Relaxed structures from a DFT study of B on C's site next to Si on C's site in SiC (P63mc)

They can include metastable forms and reference structures, such as a clean host or a free molecule. Learned potentials proposed many of the starting structures, and made any amorphous part.

A periodic cell (BC198Si201, net moment 1 μB), relaxed in DD-r2SCAN (15.1% exact exchange):
400
Lattice="15.3472 0 0 -7.6736 13.291 0 0 0 20.0951" pbc="T T T"
Si 0 -0.001 -0.001
Si 9.206 0.003 -0.001
Si -1.529 2.654 -0.001
Si 1.537 2.656 0
Si 4.604 2.658 -0.002
Si -1.537 7.973 -0.001
Si -0.004 10.632 -0.001
Si -4.605 13.287 -0.001
Si 9.271 5.385 1.848
C -0.002 0 1.885
C 9.205 0.003 1.886
C -1.514 2.639 1.886
C 7.656 2.626 1.883
C 10.781 2.604 1.886
C 1.542 2.654 1.886
C 4.601 2.657 1.886
C -2.951 5.279 1.884
C 0.039 5.313 1.883
C 3.057 5.319 1.882
C 6.073 5.329 1.884
B -4.577 7.933 1.856
C -1.5 7.967 1.887
C 1.541 7.978 1.883
C 4.584 7.983 1.885
C 7.586 8.05 1.887
C -3.068 10.631 1.882
C -0.005 10.632 1.885
C 3.059 10.637 1.883
C 6.109 10.66 1.88
C 9.184 10.653 1.886
C -4.605 13.288 1.885
C -1.541 13.277 1.882
C 4.608 13.277 1.881
Si 6.123 1.746 2.515
Si 12.303 1.736 2.513
Si 0.012 1.763 2.514
Si 3.07 1.767 2.514
Si 9.215 1.772 2.524
Si -1.463 4.41 2.514
Si 1.546 4.426 2.514
Si 4.566 4.433 2.514
Si -3.012 7.048 2.545
Si 0.019 7.087 2.513
Si 3.062 7.092 2.513
Si 6.103 7.104 2.527
Si -1.536 9.734 2.515
Si 1.529 9.747 2.512
Si -4.627 9.782 2.539
Si 4.589 9.755 2.513
Si 7.627 9.802 2.516
Si -6.145 12.413 2.513
Si -3.074 12.398 2.515
Si -0.001 12.401 2.513
Si 3.066 12.405 2.513
Si 6.134 12.412 2.514
Si 10.978 4.318 2.608
Si 7.488 4.354 2.6
Si 9.117 7.399 2.679
C 0.006 1.768 4.406
C 3.071 1.769 4.404
C 6.137 1.766 4.407
C 9.211 1.778 4.416
C 12.285 1.765 4.408
C -1.515 4.422 4.41
C 1.541 4.427 4.406
C 4.598 4.43 4.407
C -3.052 7.071 4.445
C 0.006 7.085 4.407
C 3.067 7.089 4.406
C 6.132 7.091 4.42
C -1.537 9.742 4.408
C 1.532 9.747 4.404
C 4.599 9.75 4.406
C -4.606 9.762 4.429
C 7.663 9.757 4.413
C -6.14 12.406 4.406
C -3.069 12.403 4.406
C -0.001 12.404 4.405
C 3.068 12.407 4.405
C 6.137 12.407 4.406
C 7.639 4.415 4.462
C 10.787 4.412 4.472
C 9.18 7.132 4.506
Si 0 -0.001 5.028
Si 9.207 -0.001 5.028
Si -1.526 2.653 5.03
Si 1.538 2.656 5.027
Si 4.602 2.656 5.027
Si 0.01 5.315 5.031
Si 3.067 5.318 5.03
Si 9.21 5.314 5.027
Si -1.526 7.97 5.039
Si 1.534 7.975 5.028
Si 4.595 7.979 5.032
Si -6.144 10.639 5.038
Si -3.067 10.635 5.034
Si -0.002 10.631 5.026
Si 3.064 10.635 5.026
Si 6.129 10.64 5.033
Si -4.604 13.289 5.026
Si -1.536 13.286 5.028
Si 4.604 13.288 5.03
Si 7.667 2.644 5.052
Si 10.756 2.643 5.057
Si -3.037 5.311 5.067
Si 6.119 5.321 5.056
Si -4.586 7.985 5.053
Si 7.643 7.997 5.081
C 0 -0.001 6.912
C 3.069 -0.001 6.91
C 12.276 -0.001 6.914
C 10.746 2.648 6.931
C -1.532 2.655 6.914
C 1.536 2.657 6.91
C 4.604 2.658 6.911
C 7.673 2.651 6.927
C -3.057 5.314 6.939
C 0.004 5.317 6.915
C 3.069 5.318 6.913
C 6.131 5.321 6.929
C 9.21 5.315 6.914
C -4.597 7.978 6.931
C -1.527 7.976 6.922
C 1.535 7.976 6.912
C 4.599 7.978 6.916
C 7.658 7.985 6.946
C -3.067 10.633 6.917
C 0 10.633 6.911
C 3.067 10.634 6.911
C 6.133 10.635 6.916
C 9.204 10.634 6.919
C -1.535 13.29 6.912
C 1.534 13.29 6.913
Si 1.535 0.885 7.539
Si 4.604 0.885 7.539
Si 7.673 0.881 7.546
Si 10.742 0.879 7.549
Si 13.813 0.884 7.541
Si 0.002 3.544 7.54
Si 3.069 3.545 7.539
Si 6.137 3.543 7.546
Si 9.21 3.541 7.546
Si 1.536 6.204 7.541
Si 4.598 6.207 7.549
Si 7.672 6.203 7.548
Si 10.748 6.201 7.547
Si -3.062 8.862 7.55
Si 0.003 8.863 7.543
Si 3.066 8.863 7.542
Si 9.209 8.863 7.55
Si -4.604 11.519 7.541
Si -1.534 11.518 7.541
Si 1.533 11.518 7.54
Si 4.6 11.52 7.542
Si 7.67 11.52 7.543
Si 12.282 3.539 7.551
Si -1.526 6.205 7.552
Si 6.127 8.868 7.557
C 1.535 0.886 9.428
C 4.604 0.886 9.427
C 7.674 0.883 9.432
C 10.742 0.882 9.434
C 13.812 0.885 9.429
C 0.001 3.544 9.429
C 3.069 3.545 9.428
C 6.138 3.544 9.431
C 9.209 3.543 9.432
C 12.28 3.541 9.435
C -1.53 6.204 9.436
C 1.536 6.204 9.43
C 4.601 6.206 9.434
C 7.673 6.202 9.433
C 10.744 6.202 9.433
C -3.066 8.862 9.435
C 0.002 8.863 9.432
C 3.067 8.863 9.43
C 6.132 8.864 9.439
C 9.208 8.862 9.434
C -4.604 11.519 9.429
C -1.533 11.519 9.429
C 1.534 11.519 9.429
C 4.601 11.519 9.43
C 7.671 11.519 9.431
Si 0 0 10.049
Si 3.069 0 10.048
Si 6.139 -0.001 10.05
Si -1.532 2.656 10.049
Si 1.535 2.658 10.048
Si 4.603 2.657 10.048
Si 7.673 2.656 10.049
Si -3.067 5.316 10.05
Si 6.137 5.317 10.049
Si 9.209 5.316 10.05
Si -4.602 7.976 10.049
Si 7.671 7.977 10.05
Si -6.14 10.635 10.049
Si -3.068 10.634 10.05
Si 12.277 -0.001 10.051
Si 10.744 2.656 10.051
Si 0.003 5.317 10.05
Si 3.068 5.317 10.05
Si -1.531 7.976 10.052
Si 1.535 7.976 10.051
Si 4.599 7.977 10.054
Si 0.001 10.634 10.051
Si 3.068 10.634 10.051
Si 6.135 10.636 10.053
Si 1.534 13.289 10.052
C 0 0.001 11.931
C 3.069 0.001 11.93
C 6.138 0 11.931
C 12.278 -0.001 11.933
C -1.532 2.656 11.93
C 1.535 2.658 11.931
C 4.603 2.657 11.929
C 7.673 2.657 11.93
C 10.743 2.656 11.931
C -3.067 5.316 11.93
C 0.003 5.316 11.931
C 3.068 5.317 11.932
C 6.136 5.316 11.929
C 9.208 5.316 11.929
C -4.603 7.976 11.929
C -1.532 7.976 11.932
C 1.535 7.975 11.933
C 4.601 7.976 11.934
C 7.672 7.976 11.93
C -6.14 10.636 11.929
C -3.068 10.635 11.93
C 0 10.634 11.933
C 3.068 10.634 11.933
C 6.136 10.636 11.933
C 1.534 13.29 11.933
Si 0.002 1.772 12.56
Si 3.069 1.772 12.559
Si 6.136 1.771 12.556
Si 9.208 1.771 12.557
Si 12.28 1.771 12.556
Si -1.53 4.428 12.554
Si 1.535 4.429 12.56
Si 4.601 4.429 12.556
Si 7.672 4.43 12.553
Si 10.744 4.43 12.553
Si -3.067 7.089 12.554
Si 0.002 7.088 12.559
Si 3.068 7.088 12.561
Si 6.136 7.089 12.555
Si 9.208 7.09 12.552
Si -1.534 9.748 12.559
Si 1.534 9.747 12.561
Si 4.603 9.748 12.561
Si -4.604 9.75 12.553
Si 7.673 9.751 12.555
Si -6.139 12.407 12.558
Si -3.07 12.406 12.559
Si -0.001 12.405 12.561
Si 3.069 12.405 12.561
Si 6.139 12.407 12.561
C 0.002 1.772 14.448
C 3.069 1.772 14.449
C 6.135 1.77 14.443
C 9.208 1.772 14.444
C 12.282 1.771 14.443
C -1.527 4.426 14.437
C 1.536 4.429 14.448
C 4.599 4.428 14.442
C 7.67 4.429 14.438
C 10.745 4.43 14.438
C -3.067 7.089 14.439
C 0.002 7.087 14.446
C 3.068 7.088 14.449
C 6.135 7.089 14.441
C 9.207 7.091 14.436
C -1.535 9.748 14.447
C 1.534 9.747 14.45
C 4.603 9.748 14.45
C -4.605 9.754 14.437
C 7.672 9.753 14.439
C -6.139 12.409 14.446
C -3.07 12.408 14.446
C -0.001 12.405 14.45
C 3.069 12.406 14.45
C 6.139 12.407 14.449
Si -3.059 5.312 15.047
Si 9.206 5.316 15.049
Si -4.604 7.982 15.048
Si 7.67 7.981 15.049
Si 0.001 0.001 15.07
Si 3.069 0.001 15.069
Si 6.137 0 15.069
Si 9.207 0.001 15.069
Si 12.278 0.001 15.068
Si -1.531 2.657 15.066
Si 1.535 2.658 15.07
Si 4.602 2.657 15.067
Si 7.668 2.656 15.055
Si 10.748 2.656 15.055
Si 0.002 5.315 15.067
Si 3.068 5.316 15.068
Si 6.132 5.314 15.053
Si -1.533 7.974 15.063
Si 1.534 7.975 15.07
Si 4.603 7.975 15.067
Si -6.139 10.638 15.061
Si -3.07 10.636 15.063
Si -0.001 10.633 15.07
Si 3.068 10.634 15.071
Si 6.138 10.635 15.067
C 7.664 2.652 16.933
C 10.753 2.652 16.932
C -3.05 5.307 16.917
C 6.126 5.313 16.93
C 9.205 5.316 16.931
C -4.603 7.988 16.92
C -1.53 7.973 16.942
C 7.666 7.987 16.921
C -6.14 10.639 16.942
C -3.07 10.638 16.943
C 0 0.001 16.953
C 3.069 0 16.954
C 6.137 0 16.953
C 9.207 0.001 16.953
C 12.278 0 16.952
C -1.531 2.656 16.95
C 1.536 2.657 16.954
C 4.603 2.658 16.952
C 0.004 5.315 16.95
C 3.068 5.316 16.952
C 1.534 7.975 16.953
C 4.601 7.976 16.95
C -0.001 10.633 16.953
C 3.067 10.634 16.953
C 6.137 10.637 16.95
Si 9.209 3.519 17.531
Si 7.648 6.22 17.526
Si 10.774 6.209 17.505
Si 1.535 0.886 17.583
Si 4.603 0.886 17.582
Si 7.671 0.885 17.578
Si 10.744 0.885 17.578
Si 13.813 0.886 17.581
Si 0.002 3.544 17.582
Si 3.069 3.545 17.582
Si 6.138 3.546 17.572
Si 12.282 3.544 17.57
Si -1.529 6.202 17.573
Si 1.535 6.203 17.58
Si 4.6 6.204 17.577
Si -3.062 8.866 17.562
Si -0.001 8.861 17.581
Si 3.067 8.862 17.581
Si 6.135 8.866 17.575
Si 9.201 8.865 17.555
Si -4.605 11.518 17.579
Si -1.537 11.519 17.58
Si 1.532 11.52 17.583
Si 4.602 11.52 17.579
Si 7.673 11.52 17.58
C 9.21 3.507 19.407
C 7.635 6.23 19.398
C 10.794 6.206 19.354
C -3.055 8.867 19.438
C 9.193 8.867 19.434
C 1.535 0.885 19.474
C 4.603 0.886 19.473
C 7.67 0.887 19.471
C 10.743 0.886 19.47
C 13.813 0.884 19.471
C 0.004 3.543 19.473
C 3.07 3.545 19.473
C 6.139 3.548 19.468
C 12.284 3.541 19.465
C -1.524 6.201 19.466
C 1.538 6.205 19.469
C 4.599 6.206 19.469
C 0 8.861 19.471
C 3.066 8.864 19.471
C 6.131 8.868 19.468
C -4.607 11.516 19.471
C -1.538 11.518 19.471
C 1.53 11.522 19.473
C 4.598 11.521 19.468
C 7.67 11.52 19.471
Si 9.219 5.331 19.792
Si 10.743 7.97 20.021
Si 7.672 2.661 20.083
Si 10.751 2.658 20.086
Si -3.055 5.313 20.084
Si 0.009 5.316 20.093
Si 3.067 5.318 20.092
Si 6.134 5.321 20.083
Si 1.534 7.976 20.093
Si 4.599 7.979 20.092
Si 7.67 7.988 20.08
Si -3.073 10.624 20.088
Si 3.064 10.636 20.092
Si 6.131 10.64 20.089
Si 9.204 10.628 20.09
Si -1.538 13.287 20.091
Si 4.604 13.29 20.091

A periodic cell (BC198Si201, charge -1), relaxed in DD-r2SCAN (15.1% exact exchange):
400
Lattice="15.3472 0 0 -7.6736 13.291 0 0 0 20.0951" pbc="T T T"
Si -0.001 -0.001 0.002
Si 9.208 0 -0.001
Si -1.534 2.657 0.002
Si 1.535 2.658 0.002
Si 4.603 2.657 0.002
Si 0.002 5.319 0
Si 3.065 5.318 -0.001
Si -1.54 7.977 0.004
Si 1.534 7.977 0
Si 4.603 7.977 0
Si -3.067 10.629 0.004
Si -0.002 10.632 0
Si 3.068 10.633 -0.001
Si 6.136 10.637 -0.002
Si 9.208 10.628 0.005
Si -4.604 13.287 0.003
Si -1.536 13.286 -0.001
C -0.003 0.007 1.886
C 3.069 0.004 1.887
C -1.52 2.645 1.887
C 7.633 2.583 1.884
C 10.779 2.595 1.886
C 1.536 2.658 1.886
C 4.596 2.654 1.888
C -2.969 5.288 1.887
C 0.029 5.316 1.884
C 3.049 5.318 1.883
C 6.063 5.317 1.885
Si 9.204 5.336 1.873
B -4.568 8.02 1.883
C -1.501 7.973 1.887
C 1.542 7.977 1.884
C 4.589 7.977 1.885
C 7.594 8.047 1.886
C 0.003 10.632 1.884
C 3.066 10.633 1.883
C -6.154 10.667 1.888
C -3.044 10.677 1.884
C 6.12 10.657 1.882
C -1.541 13.278 1.882
C 1.535 13.287 1.885
C 4.611 13.273 1.882
Si 6.119 1.732 2.512
Si 12.298 1.735 2.512
Si 0.005 1.768 2.513
Si 3.066 1.769 2.513
Si 9.208 1.767 2.521
Si -1.481 4.42 2.512
Si 1.538 4.43 2.513
Si 4.562 4.432 2.512
Si -3.043 7.075 2.532
Si 0.012 7.092 2.511
Si 3.065 7.091 2.512
Si 6.122 7.097 2.52
Si -1.539 9.745 2.51
Si 1.533 9.747 2.51
Si -4.582 9.795 2.517
Si 4.6 9.75 2.511
Si 7.649 9.789 2.51
Si -6.144 12.414 2.512
Si -3.064 12.41 2.512
Si -0.002 12.401 2.511
Si 3.069 12.402 2.511
Si 6.138 12.408 2.512
Si 7.475 4.305 2.59
Si 10.953 4.321 2.596
Si 9.167 7.342 2.629
C 0.003 1.771 4.406
C 3.068 1.772 4.405
C 6.133 1.764 4.408
C 9.209 1.776 4.415
C 12.284 1.764 4.408
C -1.519 4.425 4.41
C 1.537 4.429 4.406
C 4.594 4.43 4.407
C -3.053 7.075 4.441
C 0.006 7.088 4.406
C 3.069 7.089 4.406
C 6.137 7.088 4.417
C -1.536 9.746 4.407
C 1.535 9.747 4.404
C 4.603 9.748 4.405
C -4.6 9.774 4.43
C 7.669 9.757 4.41
C -6.14 12.411 4.406
C -3.068 12.409 4.407
C 0 12.405 4.405
C 3.07 12.405 4.404
C 6.139 12.406 4.406
C 7.634 4.406 4.464
C 10.784 4.41 4.469
C 9.19 7.127 4.501
Si 0.001 0 5.025
Si 3.069 0 5.024
Si 9.208 -0.001 5.025
Si -1.529 2.656 5.026
Si 1.536 2.658 5.025
Si 4.601 2.656 5.025
Si 0.006 5.317 5.028
Si 3.066 5.318 5.028
Si 6.121 5.317 5.049
Si 9.205 5.319 5.014
Si -4.593 7.992 5.037
Si -1.532 7.971 5.032
Si 1.535 7.975 5.025
Si 4.602 7.976 5.027
Si -6.136 10.639 5.029
Si -3.07 10.638 5.032
Si -0.003 10.631 5.023
Si 3.068 10.632 5.023
Si 6.138 10.636 5.027
Si -1.537 13.287 5.028
Si 4.606 13.287 5.028
Si 7.664 2.643 5.051
Si 10.753 2.645 5.051
Si -3.044 5.317 5.058
Si 7.66 7.991 5.063
C -0.001 0 6.911
C 3.07 0 6.911
C 7.672 2.648 6.929
C 10.745 2.648 6.93
C -1.534 2.657 6.913
C 1.535 2.658 6.91
C 4.604 2.658 6.911
C -3.059 5.315 6.936
C 0.003 5.318 6.914
C 3.068 5.318 6.913
C 6.13 5.32 6.928
C 9.208 5.312 6.912
C -4.595 7.981 6.928
C -1.528 7.978 6.92
C 1.536 7.976 6.911
C 4.601 7.977 6.914
C 7.66 7.984 6.939
C -6.142 10.636 6.917
C -3.064 10.636 6.919
C 0.001 10.633 6.911
C 3.069 10.633 6.91
C 6.135 10.635 6.914
C -1.533 13.29 6.914
C 1.535 13.289 6.913
C 4.603 13.289 6.913
Si 1.535 0.886 7.537
Si 4.604 0.885 7.537
Si 7.674 0.88 7.546
Si 10.742 0.88 7.546
Si 13.812 0.885 7.538
Si 0.001 3.545 7.538
Si 3.069 3.545 7.537
Si 6.137 3.544 7.543
Si 9.209 3.543 7.543
Si 12.28 3.542 7.547
Si -1.529 6.207 7.548
Si 1.535 6.205 7.539
Si 4.6 6.207 7.546
Si 7.673 6.204 7.542
Si 10.745 6.205 7.539
Si -3.064 8.863 7.545
Si 0.002 8.863 7.54
Si 3.068 8.862 7.538
Si 9.21 8.863 7.543
Si -4.603 11.518 7.538
Si -1.533 11.518 7.541
Si 1.534 11.518 7.537
Si 4.603 11.519 7.539
Si 7.672 11.519 7.54
Si 6.131 8.866 7.55
C 1.534 0.886 9.428
C 4.605 0.886 9.428
C 7.674 0.883 9.434
C 10.742 0.882 9.434
C 13.812 0.885 9.428
C 0.001 3.545 9.428
C 3.069 3.545 9.428
C 6.138 3.544 9.431
C 9.208 3.543 9.432
C 12.279 3.542 9.434
C -1.531 6.205 9.435
C 1.535 6.204 9.429
C 4.601 6.205 9.433
C 7.673 6.202 9.431
C 10.743 6.202 9.431
C -3.065 8.863 9.435
C 0.003 8.863 9.431
C 3.068 8.862 9.429
C 6.133 8.864 9.437
C 9.208 8.863 9.433
C -4.603 11.52 9.429
C -1.532 11.519 9.431
C 1.535 11.518 9.429
C 4.602 11.519 9.429
C 7.671 11.52 9.43
Si -0.001 0 10.048
Si 3.069 0 10.047
Si 6.139 -0.001 10.049
Si -1.533 2.657 10.048
Si 1.535 2.658 10.047
Si 4.603 2.658 10.047
Si 7.674 2.657 10.048
Si 10.743 2.656 10.049
Si -3.068 5.317 10.047
Si 0.002 5.317 10.049
Si 3.068 5.318 10.049
Si 6.138 5.317 10.047
Si 9.209 5.317 10.047
Si -4.603 7.976 10.047
Si 1.535 7.976 10.049
Si 7.672 7.976 10.047
Si -6.139 10.635 10.047
Si -3.068 10.634 10.049
Si 0.001 10.633 10.05
Si 3.069 10.633 10.049
Si 4.604 13.29 10.05
Si -1.532 7.977 10.051
Si 4.601 7.977 10.052
Si 6.137 10.635 10.051
Si 1.535 13.288 10.051
C 0 0.001 11.931
C 3.069 0.001 11.93
C 6.138 0 11.932
C 12.278 -0.001 11.932
C -1.533 2.657 11.93
C 1.535 2.658 11.931
C 4.602 2.658 11.929
C 7.672 2.657 11.93
C 10.743 2.657 11.931
C -3.068 5.316 11.929
C 0.002 5.316 11.931
C 3.068 5.317 11.931
C 6.137 5.316 11.929
C 9.208 5.316 11.928
C -4.603 7.976 11.929
C -1.532 7.976 11.932
C 1.535 7.975 11.933
C 4.601 7.976 11.933
C 7.672 7.976 11.929
C -6.139 10.636 11.929
C -3.068 10.635 11.931
C 0.001 10.633 11.933
C 3.069 10.633 11.933
C 6.137 10.635 11.932
C 1.535 13.289 11.933
Si 0.001 1.772 12.56
Si 3.069 1.772 12.56
Si 6.136 1.771 12.557
Si 9.208 1.771 12.557
Si 12.28 1.771 12.557
Si -1.532 4.429 12.555
Si 1.535 4.43 12.56
Si 4.602 4.429 12.556
Si 7.672 4.43 12.554
Si 10.743 4.43 12.554
Si -3.068 7.09 12.555
Si 0.001 7.088 12.56
Si 3.068 7.088 12.561
Si 6.137 7.089 12.556
Si 9.208 7.09 12.553
Si -4.604 9.75 12.554
Si -1.535 9.748 12.56
Si 1.535 9.747 12.561
Si 4.604 9.748 12.561
Si 7.673 9.75 12.555
Si -6.139 12.407 12.559
Si -3.07 12.406 12.559
Si -0.001 12.405 12.561
Si 3.07 12.405 12.561
Si 6.139 12.406 12.561
C 0.001 1.772 14.449
C 3.068 1.772 14.449
C 6.134 1.77 14.442
C 9.208 1.771 14.444
C 12.282 1.77 14.443
C -1.529 4.427 14.439
C 1.535 4.429 14.449
C 4.599 4.428 14.442
C 7.67 4.429 14.438
C 10.744 4.43 14.439
C -3.068 7.089 14.44
C 0.002 7.088 14.447
C 3.068 7.088 14.449
C 6.136 7.089 14.441
C 9.207 7.091 14.437
C -1.535 9.748 14.447
C 1.535 9.747 14.45
C 4.604 9.748 14.449
C -4.605 9.753 14.438
C 7.673 9.753 14.44
C -6.139 12.409 14.446
C -3.071 12.407 14.446
C -0.001 12.405 14.45
C 3.07 12.405 14.45
C 6.14 12.406 14.449
Si 0.001 0.001 15.072
Si 3.069 0.001 15.072
Si 6.137 0 15.07
Si 9.208 0 15.07
Si 12.279 0 15.07
Si -1.533 2.658 15.068
Si 1.535 2.658 15.072
Si 4.602 2.658 15.069
Si 7.668 2.656 15.057
Si 10.748 2.656 15.057
Si -3.062 5.313 15.053
Si 0.001 5.316 15.069
Si 3.068 5.316 15.07
Si 6.133 5.314 15.056
Si 9.206 5.316 15.055
Si -4.604 7.982 15.054
Si -1.534 7.974 15.066
Si 1.534 7.974 15.071
Si 4.603 7.975 15.069
Si 7.672 7.98 15.053
Si -6.139 10.637 15.065
Si -3.071 10.636 15.067
Si -0.001 10.633 15.072
Si 3.069 10.633 15.072
Si 6.139 10.634 15.069
C 7.663 2.651 16.932
C 10.752 2.652 16.932
C -3.054 5.309 16.922
C 6.126 5.312 16.932
C 9.204 5.315 16.933
C -4.603 7.988 16.924
C -1.531 7.973 16.943
C 7.667 7.986 16.924
C -6.14 10.639 16.944
C -3.07 10.639 16.944
C 0 0.001 16.954
C 3.069 0.001 16.954
C 6.137 0 16.951
C 9.208 0 16.951
C 12.279 0 16.952
C -1.533 2.657 16.951
C 1.535 2.658 16.955
C 4.602 2.658 16.953
C 0.002 5.315 16.951
C 3.067 5.316 16.952
C 1.535 7.975 16.953
C 4.602 7.975 16.951
C 0 10.633 16.952
C 3.068 10.633 16.953
C 6.138 10.636 16.951
Si 9.208 3.519 17.537
Si 7.65 6.219 17.535
Si 10.768 6.212 17.523
Si 1.535 0.886 17.586
Si 4.603 0.885 17.584
Si 7.671 0.883 17.579
Si 10.744 0.885 17.58
Si 13.813 0.886 17.583
Si 0 3.545 17.584
Si 3.069 3.544 17.584
Si 6.138 3.545 17.576
Si 12.279 3.546 17.575
Si -1.533 6.204 17.579
Si 1.534 6.203 17.582
Si 4.601 6.203 17.58
Si -3.064 8.866 17.572
Si -0.001 8.86 17.584
Si 3.069 8.861 17.583
Si 6.137 8.864 17.579
Si 9.203 8.865 17.566
Si -4.605 11.517 17.584
Si -1.536 11.518 17.582
Si 1.533 11.519 17.584
Si 4.604 11.519 17.582
Si 7.674 11.519 17.584
C 9.207 3.5 19.405
C 7.634 6.227 19.402
C 10.784 6.21 19.37
C -3.055 8.871 19.442
C 9.194 8.869 19.44
C 1.535 0.886 19.475
C 4.603 0.886 19.474
C 7.671 0.882 19.468
C 10.745 0.883 19.469
C 13.812 0.886 19.472
C 0.001 3.544 19.474
C 3.069 3.545 19.474
C 6.138 3.544 19.469
C 12.28 3.542 19.467
C -1.529 6.203 19.468
C 1.535 6.204 19.469
C 4.598 6.203 19.469
C 0.002 8.861 19.471
C 3.068 8.862 19.471
C 6.132 8.867 19.467
C -4.604 11.518 19.473
C -1.533 11.52 19.468
C 1.534 11.519 19.472
C 4.601 11.52 19.469
C 7.672 11.522 19.471
Si 9.215 5.324 19.822
Si 7.67 2.653 20.089
Si 10.747 2.656 20.089
Si -3.067 5.319 20.093
Si 6.135 5.318 20.09
Si -4.604 7.978 20.067
Si 7.674 7.987 20.092
Si 4.605 13.288 20.093
